DFT results

We ran DFT-r2SCAN on Y5RhPt2 (Pbam) and found that its principal EFG component Vzz at the Rh site is -12.0 ×10²¹ V/m² and its ηQ(Rh) is 0.07.
When ScRhBi2 (P4/nmm) is calculated with DFT-HSE06, the highest Rh on-site moment magnitude within atom-centered spheres is 0.30 Bohr magnetons.
We ran DFT-r2SCAN on ScZrP (P-62m) and found that its product of resistivity and electron mean free path along the least favourable axis is 48.4 ×10⁻¹⁶ Ω m².
When TiRuRhGa (F-43m) is calculated with DFT-r2SCAN, the dNN(Ru–Ga) is 2.62 Å, the dNN(Ti–Rh) is 2.62 Å and the dNN(Ti–Ru) is 2.62 Å.
When LaBi3Fe4O12 (Pm) is calculated with r2SCAN+U, the energy separation to the next valence band of the same spin is 0.14 eV.
When Rb2PbThSe4 (P2/m) is calculated with r2SCAN+rVV10, the formation energy per atom is -1.5 eV atom⁻¹.
We ran DFT-r2SCAN on LaPd2Ga5 (Immm) and found that its reflectance at 450 nm is 58 %, its reflectance at 550 nm is 61 %, its reflectance at 633 nm is 59 % and its reflectance at 650 nm is 59 %.
We ran DFT-r2SCAN on Mg2NbPd3Sb3 (Cc) and found that its n-type DOS effective mass is 3.2 m_0, its electron effective density of states (Nc) at 300 K is 1.4e+20 per cm³, its ΔE to next CB is 0.00 eV, its effective mass of a hole (m*h) is 0.75 m_0, its valence-band density-of-states effective mass is 1.0 m_0 and its effective density of states at the valence band edge at 300 K is 2.6e+19 per cm³.